Calculations on Bi₂Ta₃Te₅ (space group No. 217) with r2SCAN+rVV10 (remark: the crystal is unstable) yield a reaction energy for loss of solid Te of -1.04 eV per Te atom.
Calculations on BiThTe2 (space group P-3m1) with r2SCAN+rVV10 (remark: the crystal is unstable) yield a reaction energy for loss of solid Te of 0.65 eV per Te atom.
Calculations on Bi2Te3 (space group C2/m) with r2SCAN+rVV10 (remark: the crystal is unstable) yield a reaction energy for loss of solid Te of 0.20 eV per Te atom.
Calculations on chalcopyrite copper gallium telluride (species: Te) with r2SCAN+rVV10 yield a reaction energy for loss of solid Te of 0.43 eV per Te atom and a weight loss as tellurium in the first decomposition step of 43.8 %.